First-principles data

tantalum diboride [No. 191], vacancy-mediated Pt diffusion, substituting for Ta, as a complex with a vacant Ta site
functional: optB86b-vdW on r²SCAN geometries
remark: the same calculation in r2SCAN missed its lab check
activation energy of diffusion at a fixed vacancy concentration: 4.49 eV

Al$_3$Ru$_2$ [No. 139], vacancy-mediated In diffusion, substituting for Al, as a complex with a vacant Al site
functional: RPBE on r²SCAN geometries
remark: the same calculation in r2SCAN missed its lab check; an upper bound
activation energy of diffusion at a fixed vacancy concentration: 1.04 eV

AlMo$_3$ [No. 223], vacancy-mediated vanadium diffusion, substituting for Mo, as a complex with a vacant Mo site
functional: RPBE on r²SCAN geometries
remark: the same calculation in r2SCAN missed its lab check; an upper bound
activation energy of diffusion at a fixed vacancy concentration: 3.08 eV

IrO2 [P42/mnm], Ta migration by the vacancy mechanism, on Ir's site, paired with a vacancy of Ir
functional: optB86b-vdW on r²SCAN geometries
remark: the same calculation in r2SCAN missed its lab check; a lower path may be missing
activation energy of diffusion at a fixed vacancy concentration: 4.20 eV

molybdenum phosphide [No. 187], vacancy-mediated Bi diffusion, substituting for P, as a complex with a vacant P site
functional: r²SCAN
remark: this method missed its lab check
activation energy of diffusion at a fixed vacancy concentration: 2.44 eV

titanium carbide [No. 225], vacancy-mediated Be diffusion, substituting for C, as a complex with a vacant C site
functional: RPBE on r²SCAN geometries
remark: the same calculation in r2SCAN missed its lab check
activation energy of diffusion at a fixed vacancy concentration: 1.72 eV

ZrC [Fm-3m], Ni migration by the vacancy mechanism, on C's site, paired with a vacancy of C
functional: RPBE on r²SCAN geometries
remark: the same calculation in r2SCAN missed its lab check
activation energy of diffusion at a fixed vacancy concentration: 2.29 eV

RuTi [Pm-3m], Na migration by the vacancy mechanism, on Ru's site, paired with a vacancy of Ru
functional: RPBE on r²SCAN geometries
remark: the same calculation in r2SCAN missed its lab check; an upper bound
activation energy of diffusion at a fixed vacancy concentration: 3.69 eV